DFT results

Compound  Case  Functional  Remark  Result
SiI2CH2CHCH2 adsorbed on Ni/Si-terminated NiSi(010) (axes b < a < c)  -  rev-vdW-DF2  -  net Bader charge of the adsorbate -1.36 e; ΔΦ_ads at an area of 1.16 nm² per adsorbate -0.41 eV; highest harmonic vibrational frequency of the adsorbate 2956 cm-1
Ga(NMe2)3 adsorbed on bare bixbyite In2O3(111)  coverage 0.56 per nm², intact  r²SCAN+rVV10  the gap nearly closes, so it's sensitive to the cell and method  net Bader charge of the adsorbate 0.14 e; VL shift upon adsorption -0.53 eV